Calculated properties

With r²SCAN+rVV10, we obtain for a ferroelectric o-phase (Pca21) Hf0.5Zr0.5O2 (001) layer between two grounded Mo (110) contacts (10 cation planes thick, ordered alloy, bcc Mo strained to fit the film, abrupt single-domain model, polarization counted from cubic fluorite, at the interface that the polarization points away from) (remark: not checked against measurements) a distance from the film's outermost cations to the electrode's first plane of 2.78 Å, a buckling of the electrode's first plane of 0.27 Å, a Bader charge of the nearer half of the electrode of 3.06 e/nm², a mean Bader charge of the film's outermost O of -1.25 e and a greatest height of the film's O beyond its outermost cations of 1.47 Å.